Computed values

ZrHf3O8 in P1, F dopant on an O site (F(O)) / the study of a defect in HSE06 (with r2SCAN's lattice and size correction) / depth of the defect donor level from the conduction band edge (HSE06 hybrid functional): 0.50 eV / defect acceptor charge transition level (CTL) relative to EV from the HSE06 hybrid functional: 5.55 eV / distance of the deepest charge transition level from the closer band edge, calculated with HSE06: 0.50 eV
calcium-ferrite-type CaGa2O4 in Pnma, interstitial Ga / a hydrogen-like model (on r2SCAN's band mass) (remark: a hydrogen-like estimate) / depth of the defect donor level from the conduction band edge (HSE06 hybrid functional): 0.02 eV
Pa2Pb2O7 in Cmmm, H at an interstitial site (H(i)) / the study of a defect in HSE06 (with r2SCAN's lattice and size correction) / depth of the defect donor level from the conduction band edge (HSE06 hybrid functional): 0.50 eV / defect acceptor charge transition level (CTL) relative to EV from the HSE06 hybrid functional: 2.69 eV / distance of the deepest charge transition level from the closer band edge, calculated with HSE06: 0.50 eV / HSE06 formation energy of H_i⁺ at the VBM (H2 gas reference): -1.29 eV
Cd2OS in I-42d, missing Cd atom (v(Cd)) / the study of a defect in HSE06 (with r2SCAN's lattice and size correction) / depth of the defect donor level from the conduction band edge (HSE06 hybrid functional): 0.16 eV
Cd2Ta2O7 in Fd-3m, Mo on Ta's site / the study of a defect in HSE06 (with r2SCAN's lattice and size correction) / depth of the defect donor level from the conduction band edge (HSE06 hybrid functional): 0.71 eV / defect acceptor charge transition level (CTL) relative to EV from the HSE06 hybrid functional: 3.35 eV / distance of the deepest charge transition level from the closer band edge, calculated with HSE06: 0.71 eV
ruthenium tetracarbonyl (RuC4O4) in Ibam, Li dopant on a Ru site (Li(Ru)) / the study of a defect in HSE06 (with r2SCAN+rVV10's lattice and size correction) / depth of the defect donor level from the conduction band edge (HSE06 hybrid functional): 2.61 eV / defect acceptor charge transition level (CTL) relative to EV from the HSE06 hybrid functional: 1.22 eV / distance of the deepest charge transition level from the closer band edge, calculated with HSE06: 1.22 eV
In4Sb3As in P-43m, missing As atom (v(As)) / a hydrogen-like model (on r2SCAN+rVV10's band mass) (remark: a hydrogen-like estimate) / depth of the defect donor level from the conduction band edge (HSE06 hybrid functional): 0.00 eV
Mg5CdS6 in C2/m, Rh on Mg's site / the study of a defect in HSE06 (with r2SCAN's lattice and size correction) / depth of the defect donor level from the conduction band edge (HSE06 hybrid functional): 1.11 eV / defect acceptor charge transition level (CTL) relative to EV from the HSE06 hybrid functional: 2.21 eV / distance of the deepest charge transition level from the closer band edge, calculated with HSE06: 1.11 eV
SnIn2O5 in Pnma, Hf dopant on an In site (Hf(In)) / a hydrogen-like model (on r2SCAN's band mass) (remark: a hydrogen-like estimate) / depth of the defect donor level from the conduction band edge (HSE06 hybrid functional): 0.01 eV / distance of the deepest charge transition level from the closer band edge, calculated with HSE06: 0.01 eV
Mo5Cu4O17 in P-1, Nb dopant on a Mo site (Nb(Mo)) / the study of a defect in HSE06 (with r2SCAN's lattice and size correction) / depth of the defect donor level from the conduction band edge (HSE06 hybrid functional): 1.22 eV / defect acceptor charge transition level (CTL) relative to EV from the HSE06 hybrid functional: 0.90 eV / distance of the deepest charge transition level from the closer band edge, calculated with HSE06: 0.90 eV
In2CdGeN4 in I-42m, P dopant on a Ge site (P(Ge)) / a hydrogen-like model (on r2SCAN's band mass) (remark: a hydrogen-like estimate) / depth of the defect donor level from the conduction band edge (HSE06 hybrid functional): 0.01 eV / distance of the deepest charge transition level from the closer band edge, calculated with HSE06: 0.01 eV
Sc3BiS6 in P21/m, Sn dopant on a Bi site (Sn(Bi)) / the study of a defect in HSE06 (with r2SCAN's lattice and size correction) / depth of the defect donor level from the conduction band edge (HSE06 hybrid functional): 1.88 eV / defect acceptor charge transition level (CTL) relative to EV from the HSE06 hybrid functional: 0.53 eV / distance of the deepest charge transition level from the closer band edge, calculated with HSE06: 0.53 eV
WLu6O12 in R-3, Ti dopant on a Lu site (Ti(Lu)) / the study of a defect in HSE06 (with r2SCAN's lattice and size correction) / depth of the defect donor level from the conduction band edge (HSE06 hybrid functional): 0.98 eV / distance of the deepest charge transition level from the closer band edge, calculated with HSE06: 0.98 eV
Bi3SbTe6 in P21/m, La dopant on a Sb site (La(Sb)) / the study of a defect in HSE06 (with r2SCAN+rVV10's lattice and size correction) / depth of the defect donor level from the conduction band edge (HSE06 hybrid functional): 0.74 eV / distance of the deepest charge transition level from the closer band edge, calculated with HSE06: 0.22 eV
rock-salt SrO in Fm-3m, V on Sr's site / the study of a defect in HSE06 (with r2SCAN's lattice and size correction) / depth of the defect donor level from the conduction band edge (HSE06 hybrid functional): 1.69 eV / distance of the deepest charge transition level from the closer band edge, calculated with HSE06: 2.29 eV
Ca4ZrN4 in P-1, Nb on Zr's site / a hydrogen-like model (on r2SCAN's band mass) (remark: a hydrogen-like estimate) / depth of the defect donor level from the conduction band edge (HSE06 hybrid functional): 0.03 eV / distance of the deepest charge transition level from the closer band edge, calculated with HSE06: 0.03 eV
SnMgAsP in I212121, H at an interstitial site (H(i)) / the study of a defect in HSE06 (with r2SCAN+rVV10's lattice and size correction) / depth of the defect donor level from the conduction band edge (HSE06 hybrid functional): 0.39 eV / defect acceptor charge transition level (CTL) relative to EV from the HSE06 hybrid functional: 1.34 eV / distance of the deepest charge transition level from the closer band edge, calculated with HSE06: 0.39 eV / HSE06 formation energy of H_i⁺ at the VBM (H2 gas reference): 0.41 eV
Sc2TiO5 in Cmc21, interstitial O / the study of a defect in HSE06 (with r2SCAN's lattice and size correction) / depth of the defect donor level from the conduction band edge (HSE06 hybrid functional): 3.96 eV / defect acceptor charge transition level (CTL) relative to EV from the HSE06 hybrid functional: 3.31 eV / distance of the deepest charge transition level from the closer band edge, calculated with HSE06: 1.72 eV
InSiAs in Imm2, interstitial Ni / the study of a defect in HSE06 (with r2SCAN+rVV10's lattice and size correction) / depth of the defect donor level from the conduction band edge (HSE06 hybrid functional): 0.96 eV / distance of the deepest charge transition level from the closer band edge, calculated with HSE06: 0.21 eV
β-GeS2 in P21/c, F on S's site / the study of a defect in HSE06 (with r2SCAN+rVV10's lattice and size correction) / depth of the defect donor level from the conduction band edge (HSE06 hybrid functional): 1.47 eV / defect acceptor charge transition level (CTL) relative to EV from the HSE06 hybrid functional: 2.08 eV / distance of the deepest charge transition level from the closer band edge, calculated with HSE06: 1.47 eV
Cu2Ba2S3 in C2/m, Zn at an interstitial site (Zn(i)) / the study of a defect in HSE06 (in r2SCAN+rVV10's lattice) / depth of the defect donor level from the conduction band edge (HSE06 hybrid functional): 1.13 eV / distance of the deepest charge transition level from the closer band edge, calculated with HSE06: 0.46 eV
GaAgTeSe in I212121, N at an interstitial site (N(i)) / the study of a defect in HSE06 (with r2SCAN+rVV10's lattice and size correction) / depth of the defect donor level from the conduction band edge (HSE06 hybrid functional): 1.19 eV / defect acceptor charge transition level (CTL) relative to EV from the HSE06 hybrid functional: 1.12 eV / distance of the deepest charge transition level from the closer band edge, calculated with HSE06: 0.21 eV
Bi2BaO4 in C2/m, Lu dopant on a Ba site (Lu(Ba)) / a hydrogen-like model (on r2SCAN+rVV10's band mass) (remark: a hydrogen-like estimate) / depth of the defect donor level from the conduction band edge (HSE06 hybrid functional): 0.03 eV / distance of the deepest charge transition level from the closer band edge, calculated with HSE06: 0.03 eV
magnesium heptaboride (MgB7) in Imma, Fe at an interstitial site (Fe(i)) / the study of a defect in HSE06 (with r2SCAN's lattice and size correction) / depth of the defect donor level from the conduction band edge (HSE06 hybrid functional): 0.68 eV / distance of the deepest charge transition level from the closer band edge, calculated with HSE06: 0.76 eV
U3SrK4O12 in Im-3m, In dopant on a Sr site (In(Sr)) / the study of a defect in HSE06 (with r2SCAN's lattice and size correction) / depth of the defect donor level from the conduction band edge (HSE06 hybrid functional): 1.54 eV / distance of the deepest charge transition level from the closer band edge, calculated with HSE06: 1.54 eV
CdAg2SiSe3S in Cm, As dopant on a Se site (As(Se)) / the study of a defect in HSE06 (with r2SCAN+rVV10's lattice and size correction) / depth of the defect donor level from the conduction band edge (HSE06 hybrid functional): 1.21 eV / defect acceptor charge transition level (CTL) relative to EV from the HSE06 hybrid functional: 0.89 eV / distance of the deepest charge transition level from the closer band edge, calculated with HSE06: 0.65 eV
tetraphosphorus hexasulfide (P4S6) in P21/c, Si dopant on a P site (Si(P)) / the study of a defect in HSE06 (with r2SCAN+rVV10's lattice and size correction) / depth of the defect donor level from the conduction band edge (HSE06 hybrid functional): 1.68 eV / defect acceptor charge transition level (CTL) relative to EV from the HSE06 hybrid functional: 1.39 eV / distance of the deepest charge transition level from the closer band edge, calculated with HSE06: 1.39 eV
Ga2Mg2SeS4 in P-3m1, In dopant on a Mg site (In(Mg)) / a hydrogen-like model (on r2SCAN+rVV10's band mass) (remark: a hydrogen-like estimate) / depth of the defect donor level from the conduction band edge (HSE06 hybrid functional): 0.03 eV / distance of the deepest charge transition level from the closer band edge, calculated with HSE06: 0.03 eV
Sr2SBr2 in P-3m1, Sb dopant on a Sr site (Sb(Sr)) / the study of a defect in HSE06 (with r2SCAN+rVV10's lattice and size correction) / depth of the defect donor level from the conduction band edge (HSE06 hybrid functional): 1.62 eV / defect acceptor charge transition level (CTL) relative to EV from the HSE06 hybrid functional: 3.09 eV / distance of the deepest charge transition level from the closer band edge, calculated with HSE06: 1.62 eV
high-temperature germanium(IV) selenide, Co at an interstitial site (Co(i)) / the study of a defect in HSE06 (with r2SCAN+rVV10's lattice and size correction) / depth of the defect donor level from the conduction band edge (HSE06 hybrid functional): 0.70 eV / defect acceptor charge transition level (CTL) relative to EV from the HSE06 hybrid functional: 1.97 eV / distance of the deepest charge transition level from the closer band edge, calculated with HSE06: 0.70 eV
NdSb3Se6 in P21/m, Bi at an interstitial site (Bi(i)) / the study of a defect in HSE06 (with r2SCAN+rVV10's lattice and size correction) (remark: 4f levels left out) / depth of the defect donor level from the conduction band edge (HSE06 hybrid functional): 0.42 eV / defect acceptor charge transition level (CTL) relative to EV from the HSE06 hybrid functional: 0.72 eV
Bi2Ge3O9 in P63/m, Ta dopant on a Ge site (Ta(Ge)) / the study of a defect in HSE06 (with r2SCAN's lattice and size correction) / depth of the defect donor level from the conduction band edge (HSE06 hybrid functional): 1.00 eV / defect acceptor charge transition level (CTL) relative to EV from the HSE06 hybrid functional: 3.63 eV / distance of the deepest charge transition level from the closer band edge, calculated with HSE06: 1.00 eV